Tl3Mg2US6 in C2/m | r²SCAN | conduction-band effective mass 4.30 m0
Y3RhAg2In3 in No. 189 | r²SCAN | average QTAIM atomic volume of Y 16.6 Å^3 | average QTAIM atomic volume of Rh 23.1 Å^3 | average QTAIM atomic volume of Ag 27.8 Å^3 | average QTAIM atomic volume of In 24.6 Å^3
VAuGa in No. 12 | r²SCAN | V/N 15.7 Å³/atom
NiRh4ZnIn2 in No. 123 | r²SCAN | m(Ni) 1.18 μ_B | m(Rh) 0.33 μ_B
Mn2Fe3 in C2/c | r²SCAN | m(Mn) 3.61 μ_B
KBaSbS4 in No. 11 | r2SCAN+rVV10 | formation enthalpy -1.23 eV/atom
BaAg2MgV2O8 in No. 147 | r²SCAN | V quadrupolar coupling magnitude 0.228 MHz | highest nuclear quadrupole resonance frequency of vanadium 0.049 MHz
Sc3Cu3Bi4 in I-43d | r2SCAN shifted to the HSE06 gap | direct absorption coefficient at 589 nm 94 per μm | maximum theoretical PV efficiency for a 0.5-micrometer-thick absorber (direct absorption only) 16.8 %
Mg5Au4Ga4 in No. 87 | r²SCAN | average Mg Bader charge 1.57 e | average Au Bader charge -2.08 e | average Ga Bader charge 0.12 e
Tl2HgPuCl6 in R3 | r2SCAN+U | theoretical direct band gap 1.04 eV | theoretical band-gap energy (incl. SOC) 1.24 eV
Mg2RhIn2 in I41/amd | r²SCAN | principal component of the electric field gradient at the indium site -11.7 ×10²¹ V/m² | In quadrupolar asymmetry parameter ηQ 0.09 | In quadrupolar coupling magnitude 219 MHz | highest nuclear quadrupole resonance frequency of indium 36.5 MHz
MoSi2O6 in No. 15 | r2SCAN+U | n(Mo 4d) per atom summed over filled states 3.7 | DOS-weighted average of E − E_VBM over occupied Mo 4d states -3.99 eV | n(Si 3p) per atom summed over filled states 0.9 | DOS-weighted average of E − E_VBM over occupied Si 3p states -6.06 eV | n(O 2p) per atom summed over filled states 5.1 | DOS-weighted average of E − E_VBM over occupied O 2p states -4.35 eV
La2YPt9 in R-3m | r²SCAN | average QTAIM atomic volume of La 19.3 Å^3 | average QTAIM atomic volume of Y 15.7 Å^3 | average QTAIM atomic volume of Pt 19.3 Å^3
Fe3Co3Si2 in No. 160 | r²SCAN | reflectivity at 450 nm 60 % | reflectivity at 550 nm 59 % | reflectivity at 633 nm 54 % | reflectivity at 650 nm 54 %
Zr6AuIn in P4/mmm | r²SCAN | resistivity–mean free path product along the worst axis 19.5 ×10⁻¹⁶ Ω m²
AgIn3Bi2 in No. 63 | r2SCAN+rVV10 | interband contribution to ε2 at 0.5 eV 87 | interband contribution to ε2 at 0.75 eV 73 | interband contribution to ε2 at 1 eV 65 | interband contribution to ε2 at 1.25 eV 60 | interband contribution to ε2 at 1.5 eV 54 | interband contribution to ε2 at 2 eV 35
SrLa2GeN4 in No. 63 | r²SCAN | elastic tensor component C44 41.0 GPa | elastic tensor component C55 61.4 GPa | elastic tensor component C66 28.8 GPa
Rb3Ag4Br9 in No. 166 | r2SCAN+rVV10 | CIE L* 21 | CIELAB red-green coordinate a* 0.00 | b* (CIELAB color) -11 | C*ab 11
Nd3OsO7 in No. 63 | r²SCAN (remark: 4f levels left out; 4f moments left out) | hydrostatic pressure coefficient of the energy gap -13.7 meV/GPa | theoretical hydrostatic deformation potential of the gap (dE_g/dlnV) 1.84 eV | theoretical direct-gap volume deformation potential aV 1.67 eV | d ln μ/d ln V of the magnetic moment μ 0.00 | bulk modulus (K) 134 GPa
Pd3Zn2 in No. 123 | r²SCAN | electronic density of states at the Fermi level N(EF) 0.28 per eV per atom
ScCo6Ge4Si2 in No. 191 | r²SCAN | average Sc Bader charge 1.55 e | average Co Bader charge -0.29 e | average Ge Bader charge -0.20 e | average Si Bader charge 0.50 e
SmCuSn in No. 186 | r²SCAN | V/N 22.4 Å³/atom
Hg3(BO3)2 in R-3c | HSE | theoretical direct band gap 4.04 eV | theoretical band-gap energy (incl. SOC) 3.92 eV | theoretical min. direct gap (incl. SOC) 4.04 eV
Na3SmBr6 in No. 148 | HSE (remark: 4f levels left out) | theoretical direct band gap 5.70 eV
Gd2AsBr2 in No. 164 | r2SCAN+rVV10 | formation enthalpy -1.93 eV/atom
Gd3Sn7 in No. 65 | r²SCAN | interband contribution to ε2 at 3 eV 15 | interband contribution to ε2 at 5 eV 6.9
Sc3MgGa12 in No. 123 | r²SCAN | CIE L* 89 | CIELAB red-green coordinate a* -1 | b* (CIELAB color) 0.00 | C*ab 1
La3YTe6 in No. 14 | r2SCAN+rVV10 | energy above hull (E_hull) 70 meV/atom | cohesive energy of the solid 4.97 eV/atom | crystallographic density Dx 5.90 g/cc | SOC-corrected formation energy -1.760 eV/atom
CaBi2HfO6 in No. 146 | r2SCAN shifted to the HSE06 gap | ordinary refractive index at 589 nm 2.31 | refractive index nc at 589 nm 2.26
Y2Ta2GeSi in No. 99 | r²SCAN | magnetic moment per atom 0.22 Bohr magnetons per atom
RbK2HfI8 in No. 10 | r2SCAN+rVV10 | first-neighbor distance r(Hf–I) 2.83 Å | shortest I–I distance 3.34 Å | first-neighbor distance r(K–I) 3.36 Å | first-neighbor distance r(Rb–I) 3.83 Å
Zr5Co2Pd2 in No. 64 | r²SCAN | theoretical band-gap energy 0.00 eV